{"formula": "pristine rutile SnO₂(110) after adsorption of 7.0 HBr/nm²", "case": "1.29 nm² surface cell", "xc": "rev-vdW-DF2//r²SCAN+rVV10", "remark": "a rebuilt layer, which a real surface needn't reach; sensitive to the slab's thickness", "shift of the vacuum level from the unmodified surface, relative to the potential deep in the slab [eV]": 0.74}
{"formula": "initially bare 4H-SiC(112̄0) after adsorption of 3.7 HBr per nm²", "case": "1.07 nm² surface cell", "xc": "RPBE//r²SCAN+rVV10", "remark": "r2SCAN+rVV10 missed its lab check on level shifts", "shift of the vacuum level from the unmodified surface, relative to the potential deep in the slab [eV]": 0.30}
{"formula": "Si₀.₅Ge₀.₅(100) p(2×2) buckled-dimer surface with 4.9 Cl atoms nm⁻² adsorbed on the initially clean surface", "case": "1.23 nm² surface cell", "xc": "r²SCAN+rVV10", "remark": "one random arrangement of the alloy; this method missed its lab check on level shifts", "shift of the vacuum level from the unmodified surface, relative to the potential deep in the slab [eV]": 0.84}
{"formula": "restructured, hydroxylated tetragonal-phase SrTiO₃(001) slab, SrO-terminated, with OH bridging pairs of Sr and lattice OH, 6.6 OH per square nanometre swapped for Cl", "case": "1.21 nm² surface cell", "xc": "RPBE//r²SCAN+rVV10", "remark": "a rebuilt layer, which a real surface needn't reach", "shift of the vacuum level from the unmodified surface, relative to the potential deep in the slab [eV]": 2.47}
{"formula": "GaN(101̄0) slab, initially bare, with Cl surface coverage of 4.1 atoms per square nanometre", "case": "0.99 nm² surface cell", "xc": "r²SCAN+rVV10", "shift of the vacuum level from the unmodified surface, relative to the potential deep in the slab [eV]": 0.92}
{"formula": "fluorinated m-HfO₂(001), with 7.6 bridging F per nm², after adsorbing 1.9 HF per nm²", "case": "1.05 nm² surface cell", "xc": "HSE06//r²SCAN+rVV10", "remark": "the starting surface has a lower form", "shift of the vacuum level from the unmodified surface, relative to the potential deep in the slab [eV]": 0.20}
{"formula": "β-Si₃N₄(101̄0) with 1.5 × 10¹⁴ H atoms/cm² adsorbed on the previously clean surface", "case": "1.32 nm² surface cell", "xc": "r²SCAN+rVV10", "shift of the vacuum level from the unmodified surface, relative to the potential deep in the slab [eV]": -0.33}
{"formula": "rutile GeO₂ with 5.6 substitutions per nm² (2 Br for one O) on its originally clean (110) facet", "case": "1.07 nm² surface cell", "xc": "rev-vdW-DF2//r²SCAN+rVV10", "remark": "a rebuilt layer, which a real surface needn't reach; sensitive to the slab's thickness", "shift of the vacuum level from the unmodified surface, relative to the potential deep in the slab [eV]": -0.92}
{"formula": "I-adsorbed Si(111) (θ = 11.7 I/nm², clean starting surface: 2×2 with adatoms and rest atoms)", "case": "1.53 nm² surface cell", "xc": "r²SCAN+rVV10", "remark": "a rebuilt layer, which a real surface needn't reach; this method missed its lab check on level shifts", "shift of the vacuum level from the unmodified surface, relative to the potential deep in the slab [eV]": 0.91}
{"formula": "initially clean monoclinic WO₃(001) with 5.5 HF per nm² adsorbed", "case": "1.08 nm² surface cell", "xc": "r²SCAN+rVV10", "shift of the vacuum level from the unmodified surface, relative to the potential deep in the slab [eV]": 0.01}
{"formula": "initially bare α-Al2O3(0001), after adsorbing 7.3 HF per nm²", "case": "1.37 nm² cell", "xc": "RPBE//r²SCAN+rVV10", "remark": "a rebuilt layer, which a real surface needn't reach", "shift of the vacuum level from the unmodified surface, relative to the potential deep in the slab [eV]": 0.86}
{"formula": "diamond(111), with one H on each top C atom, after replacing 9.1 H per nm² by Cl", "case": "0.88 nm² surface cell", "xc": "rev-vdW-DF2//r²SCAN+rVV10", "remark": "r2SCAN+rVV10 missed its lab check on level shifts", "shift of the vacuum level from the unmodified surface, relative to the potential deep in the slab [eV]": 2.09}